Computed values

Formula, Symmetry, System, Theory, Remark, Result
orthorhombic Fe₆Co₅Ni (0 1 0), Cmmm, 11.9 Å thick film, r²SCAN, -, "near-Fermi-level density of states (DOS, window half-width ≈ 0.2 eV) 0.532 states/eV per atom; near-E_F spin polarization -51.50 %; largest single-site spin moment (m_max) 3.141 Bohr magnetons"
monoclinic NbWS₃Se, Cm, "free-standing 2D crystal, layer count 1", PBE+D3(BJ), -, "near-Fermi-level density of states (DOS, window half-width ≈ 0.2 eV) 0.455 states/eV per atom"
cubic In (indium), Im3̄m, -, LDA+SOC, -, "near-Fermi-level density of states (DOS, window half-width ≈ 0.2 eV) 0.483 states/eV per atom; average band velocity magnitude at E_F 13.96 10⁵ m/s"
tetragonal stannous oxide, -, -, optB86b-vdW, -, "near-Fermi-level density of states (DOS, window half-width ≈ 0.2 eV) 0.032 states/eV per atom"
orthorhombic CoFe (1 0 0), Cmmm, 5.6 Å thick film, WC, -, "near-Fermi-level density of states (DOS, window half-width ≈ 0.2 eV) 1.155 states/eV per atom; near-E_F spin polarization -61.44 %; largest single-site spin moment (m_max) 2.788 Bohr magnetons"
trigonal Ti₂S₂Se, P3̄m1, "free-standing 2D crystal, layer count 1", LDA, doubtful, "near-Fermi-level density of states (DOS, window half-width ≈ 0.2 eV) 0.694 states/eV per atom"
monoclinic TiWNi₄ (1 0 0), C2/m, 7.8 Å thick film, GGA-PBE, -, "near-Fermi-level density of states (DOS, window half-width ≈ 0.2 eV) 1.148 states/eV per atom"
orthorhombic BaPd₂SbBi (0 1 0), Pmm2, 12.2 Å thick film, GGA-PBE, -, "near-Fermi-level density of states (DOS, window half-width ≈ 0.2 eV) 0.560 states/eV per atom"